DFT results

Mo2SSe3 [P3m1]
functional: PET-OMAD-S+D3(BJ) (machine-learned potential)
mean atomic volume: 18 A^3/atom

InGaO3 [R-3, rhombohedral]
functional: GGA-PBEsol
remark: doubtful: it includes the strain energy of another functional's geometry
formation energy from the elements: -1.8 eV per atom

Hg6S5Se [P3m1, trigonal]
functional: GGA-PBEsol
remark: without LO-TO splitting
ω_max(Γ): 279 cm^-1

Zn4S2SeTe [P3m1, trigonal], P3m1 order with 40% unlike pairs
functional: HSE06@PBE
calculated band-gap energy: 1.1 eV

rock salt GaN
functional: GGA-PBE
static dielectric constant κ: 78
experiment: GaN (P63mc): static permittivity = 8.9 (300 K)

ZrSiO4 [P-4m2], on the lattice of ZrTiO4
functional: HSE06 hybrid DFT
calculated minimum direct energy gap: 2.570 eV

Ga4AlAsPSb3 [P1], P1 order with 60% unlike pairs
functional: PET-MAD-S 1.6+D3(BJ) (machine-learned potential)
mean atomic volume: 25 A^3/atom

MnSe [R-3m, rhombohedral], at 6 GPa
functional: HSE06 hybrid DFT
calculated band-gap energy: 2.2 eV
experiment: MnSe (NaCl type, Fm-3m) at ambient pressure: band gap = 2.5 eV

Ga6TeSe3S2, 2D sheet
functional: GGA-PBEsol
remark: doubtful
conduction band minimum below the vacuum level: 3.9 eV

Hf2Fe4InAs [R-3m, rhombohedral]
functional: SCAN
mean atomic volume: 14 A^3/atom

NaAgCl2 [P-3m1, trigonal]
functional: PET-OMAD-S (machine-learned potential)
G_VRH: 11.88 GPa
VRH Young's modulus: 32.00 GPa
highest zone-center phonon frequency of the computed cell: 237.1 cm^-1
E − E(P3m1 ordering): -2.525 meV atom⁻¹
polycrystalline Poisson's ratio ν (Hill average): 0.347
longitudinal sound speed in the polycrystalline material: 3.569 km s⁻¹

ZnGeO2 [Cmc2_1, orthorhombic]
functional: rev-vdW-DF2
orientationally averaged effective hole mass (harmonic average): 0.696 m_0

Al3PAs2 [I-4m2, tetragonal]
functional: PW91
formation energy from the elements: -0.6 eV per atom

CoNi2Cu2 [R3m, rhombohedral]
functional: PET-OMat-S (machine-learned potential)
bulk modulus B_0: 178 GPa

LaCeBr6 [P-6, hexagonal], +1% uniaxial strain along [11-20]
functional: PET-OMat-S (machine-learned potential)
elastic strain energy: 0.193 meV atom⁻¹
uniaxial tensile stress (negative in compression): 0.185 GPa

hcp Cd
functional: CHGNet 0.3.0 (machine-learned potential)
remark: without LO-TO splitting
ω_max(Γ): 56 cm^-1

TiMo3S4Se4 [Pmm2], +2% biaxial strain in the (010) plane
functional: GFN1-xTB (tight binding)
remark: doubtful: it relaxed to a cell whose proportions differ from the given one's by over 8%
calculated band-gap energy: 0.0 eV

Bi2Te3, sheet
functional: HSE06@PBE
calculated minimum direct energy gap: 1.850 eV

Zn3S2Se [Cm, monoclinic], -1.6% uniaxial strain along [100]
functional: r2SCAN meta-GGA
orientationally averaged effective hole mass (harmonic average): 0.422 m_0
elastic strain energy: 1.561 meV atom⁻¹
uniaxial tensile stress (negative in compression): -1.453 GPa

TlInS2 [R-3m, rhombohedral]
functional: GLLB-SC
average electron effective mass: 0.27 m_0

NbPtSe2Te2 [P2/m, monoclinic], at 1 GPa
functional: PBE+D3(BJ)
lattice parameter a: 5.688 Å
lattice constant b: 3.668 Å
cell parameter along the c axis: 6.734 Å
ρ: 8.293 g cm⁻³
mean nearest-neighbor separation: 2.629 Å
shortest Te–X distance (X in the first shell): 2.687 Å

ScIn2GaN4 [P3m1, trigonal], at 10 GPa
functional: GGA-PBE
mean atomic volume: 14 A^3/atom

Ti2N2O [Cmc21], +0.75% biaxial strain in the (010) plane
functional: GGA-PBEsol
remark: doubtful
orientationally averaged effective hole mass (harmonic average): 1.719 m_0

In4Ga2P3As3 [Cm, monoclinic], -0.5% biaxial strain in the (001) plane
functional: GGA-PBEsol
remark: doubtful: the gap is so narrow that the bands may be inverted
average electron effective mass: 0.02 m_0